DFT (r2SCAN) run on CaIr3Si7 (R-3c), (0001) surface, ending in Ca over 3 Si and, on the other side, ending in 3 Si over Ir3Si finished: mean surface energy γ = 1.69 J/m^2, average tensile surface stress (τ11 + τ22)/2 = 1.0 N/m
r2SCAN+rVV10 run on La6P2Se3S (C2/m, monoclinic), (001)-oriented surface, top layer S, then La and, on the other side, top layer La, then Se, La, P, La, Se, La and P finished: mean surface energy γ = 1.22 J/m^2, average tensile surface stress (τ11 + τ22)/2 = 0.4 N/m